Calculated properties

G₀W₀@r²SCAN predicts that lutetium hafnium tantalum oxide (LuHfTaO6) in #7 (start: r²SCAN) has a minimum direct band gap E_g (G0W0 on r2SCAN) of 6.15 eV and a lowest direct bandgap relative to the fundamental bandgap (one-shot GW from r2SCAN) of 0.10 eV.

r²SCAN+U gives cesium cobalt aluminum oxide (Cs2CoAl2O5) in #166 a ΔE_f of -2.4 eV/atom.

HSE predicts that lithium iron molybdenum oxide (Li4Fe3MoO8) in #160 has an average volume per atom of 9 Å^3/atom.

r²SCAN gives lithium copper oxide (LiCuO2) in #12 (spin polarisation off) a ΔE_f of -1.3 eV/atom.

r²SCAN predicts that strontium magnesium rhenium oxide (Sr2MgReO6) in #87 has a largest atomic magnetic moment of 0.46 Bohr magnetons, a magnetic polarization J of 0.10 T, an absolute spin polarisation at the Fermi level of 100 % and an E(lowest non-FM order) − E(FM) of 13 meV per magnetic atom.

GGA-PBE predicts that intermetallic Y4Co5 in #38 has a ΔE_f of -0.2 eV/atom.

r²SCAN predicts that calcium lutetium aluminum oxide (CaLuAlO4) in #107 has a ΔE_f of -3.5 eV/atom.

GGA-PBE gives chromium titanium oxide (CrTiO4) in #13 a ΔE_f of -2.4 eV/atom.

HSE gives barium protactinium niobium oxide (BaPaNbO6) in #182 a theoretical band-gap energy of 4.9 eV.

r²SCAN predicts that dolomite-type BaTi(BO3)2 in #148 has a theoretical density of 4.18 g/cm3, an energy relative to competing phases of -9 meV/atom and a cohesive energy (E_coh) of 6.67 eV/atom.

HSE gives BaMgAsF in P4/nmm a theoretical direct gap E_g^dir of 2.20 eV, a theoretical density of 4.56 g/cm3 and an energy relative to competing phases of -22 meV/atom.

r²SCAN predicts that ZrVGe in I4/mmm has a modulus of rigidity of 84.5 GPa and a modulus of elasticity of 215 GPa.

GGA-PBE gives lithium manganese fluoride (LiMnF4) in #14 a theoretical density of 3.22 g/cm3, an energy relative to competing phases of -6 meV/atom and a cohesive energy (E_coh) of 4.32 eV/atom.

r²SCAN gives barium gallium oxide (Ba3Ga4O9) in #5 a ΔE_f of -2.4 eV/atom.

r²SCAN gives Ta4FeGe in P4/mcc a theoretical density of 14.45 g/cm3, an energy relative to competing phases of 44 meV/atom, a cohesive energy (E_coh) of 6.93 eV/atom and a DOS(E_F) of 0.57 per eV per atom.

r²SCAN+U, with Eu²⁺ and U = 5 eV predicts that europium zinc phosphide (EuZn2P2) in #164 (U: 5, valence: 2) has a band gap calculated using r²SCAN+U with explicit 4f electrons of 0.40 eV.